Simulation summary

crystal  symmetry  system  functional  energy relative to the unstrained cell [meV/atom]  mean in-plane stress, positive in tension [GPa]
SiO2  Cc  +0.8% biaxial strain parallel to (010)  non-SCC DFTB (tight binding)  0.432  0.607